Simulation summary

orthorhombic Mg1 Pd4 (Cmmm)
functional: r2SCAN
ρ_calc: 9.90 g/cm3
energy above the convex hull of competing phases: 2 meV/atom
atomization energy per atom: 4.01 eV/atom
D(E_F): 1.01 per eV per atom

Zn2SnSiN4 (Pna21), (120) surface
functional: r2SCAN+rVV10
surface energy per unit area: 1.9 J/m2

Fe2Cr3O12 (R-3)
functional: r2SCAN+U
heat of formation: -1.6 eV/atom

orthorhombic As1 P3 Ta3 V1 (Pmm2), (001) facet
functional: PBEsol
surface energy per unit area: 2.4 J/m2

trigonal Al5 Ge1 Se4 (P3̄m1), (0001) facet
functional: r2SCAN
surface energy per unit area: 0.0 J/m2

tetragonal Ba1 Nb3 O9 Rb1 Ta2 (P4mm), (001) facet
functional: r2SCAN
remark: on the TaO2 side of (001), next to Ta
DFT-r2SCAN reaction barrier for H₂ dissociation starting from the free molecule and clean surface: 0.5 eV
E_a(H₂* dissociation, r2SCAN): 0.73 eV
H₂ dissociation TS energy (r2SCAN): 0.50 eV
r2SCAN dissociative adsorption energy of H₂ (adjacent fragments): 0.23 eV

cubic N8 Sc1 Ti7 (Fm3̄m)
functional: r2SCAN
bulk modulus: 285 GPa

rhombohedral Ca9 Sb2 Te6 (R3̄)
functional: r2SCAN+rVV10
heat of formation: -1.6 eV/atom

monoclinic In3 Sb1 Se3 (Pm)
functional: r2SCAN+rVV10
volume: 31 Å³ per atom

orthorhombic arsenic pentoxide (Pnma)
functional: r2SCAN
heat of formation: -1.1 eV/atom
experiment: As2O5 (amorphous): formation enthalpy = -925 kJ/mol, or -1.37 eV/atom (298.15 K)

monoclinic Be4 N4 Ti1 (P2/c)
functional: r2SCAN
ρ_calc: 3.28 g/cm3
energy above the convex hull of competing phases: 146 meV/atom
atomization energy per atom: 5.54 eV/atom

T′-praseodymium cuprate
functional: r2SCAN
ρ_calc: 6.92 g/cm3
energy above the convex hull of competing phases: -13 meV/atom